First-principles data

| Crystal | Symmetry | Functional | Remark | Mean distance from Co to its 2 nearest neighbours [Å] |
|---|---|---|---|---|
| calcium cobalt copper oxide (Ca2CoCuO4) | Cmmm | r²SCAN | doubtful | 1.908 |
| calcium cobalt nickel oxide (Ca4Co3NiO4) | Fmmm | GGA-PBEsol | - | 1.776 |